Q: What does r2SCAN+rVV10 give for the (111) surface of HfRhCu2 [I4/mmm]?
A: The work function Φ is 4.41 eV.

Q: What does r²SCAN give for the (101̄0) Ti₅Si₃B surface [P6₃/mcm, hexagonal]?
A: The work function Φ is 4.64 eV.

Q: What does r²SCAN give for the (110) intermetallic La₂Ru surface [Pnma, orthorhombic]?
A: The work function Φ is 2.68 eV.

Q: What does r²SCAN give for the (001) intermetallic SmNi₃Zn₉ surface [C2/m, monoclinic] (no spin)?
A: The work function Φ is 4.12 eV.

Q: What does r²SCAN give for the (011) surface of Sc2Nb3Si3 [Cmcm]?
A: The work function Φ is 3.82 eV.

Task: estimate the r²SCAN result for a (101̄1)-oriented surface of Ba₃O (barium oxide) [R3̄, rhombohedral].
Answer: work function Φ 2.31 eV

Task: estimate the r²SCAN result for the (010) intermetallic SrPd₂Al surface [Pnma, orthorhombic].
Answer: work function Φ 3.41 eV

Q: What does r2SCAN+rVV10 give for a (0001)-oriented surface of Fe₅Ge (iron germanide) [P3̄m1, trigonal]?
A: The work function Φ is 4.65 eV.

Q: What does r²SCAN give for the (10-12) surface of Nb2AlB6 [P6/mmm]?
A: The work function Φ is 4.30 eV.

Q: What does r²SCAN give for the (221) B2 AlOs surface?
A: The work function Φ is 4.93 eV.

Task: estimate the r²SCAN result for the (110) intermetallic Mn₃Pd₇ surface [C2/m, monoclinic].
Answer: work function Φ 4.62 eV

Task: estimate the r²SCAN result for a (012)-oriented surface of WNiSi (tungsten nickel silicide) [Pnma, orthorhombic] (no spin).
Answer: work function Φ 4.66 eV

Task: estimate the r²SCAN result for the (212) intermetallic TiMnPt₂ surface [P4/mmm, tetragonal].
Answer: work function Φ 4.29 eV

Task: estimate the r²SCAN result for a (111)-oriented surface of Hf₃P (hafnium phosphide) [P4₂/n, tetragonal].
Answer: work function Φ 3.74 eV

Q: What does PBEsol give for the (001) surface of Zr2ZnN [Cmcm]?
A: The work function Φ is 3.54 eV.

Task: estimate the r2SCAN+rVV10 result for the (211) intermetallic UPt₈ surface [I4/mmm, tetragonal].
Answer: work function Φ 4.76 eV